Calculated properties

DFT-r2SCAN predicts that cubic CuFeGaIr (F-43m, cubic) has a wavelength of the dip in R(λ) of 490 nm and a dip reflectance of 34 %.
DFT-r2SCAN gives hexagonal RhSnTi (P-62m, hexagonal) an imaginary dielectric function ε2 (interband only) at 3 eV of 19 and an imaginary dielectric function ε2 (interband only) at 5 eV of 7.8.